Compound, Functional, Remark, eWF [eV]
crystalline NbScN2 deposited on a-Al2O3, DFT-r2SCAN, a learned potential made the glass; this method failed its lab check, 3.512
Ir3Sr deposited on a-HfO2, DFT-r2SCAN, a learned potential made the glass; this method failed a lab check: effective work function on HfO₂, 3.592